r2SCAN+rVV10 gives tetrakis(dimethylamido)titanium adsorbed on a full inhibitor layer of acetylacetone (enol) (bound by Hacac + OH* → C5H7O2* + H2O; 2.0 per nm²), less one molecule per cell, on amorphous TiO2 with 4.1 OH per nm² (1.46 nm² cell) (remark: not checked against measurements; one patch of a glass that a learned potential made) an adsorption energy of the intact molecule, negative when bound of -0.91 eV.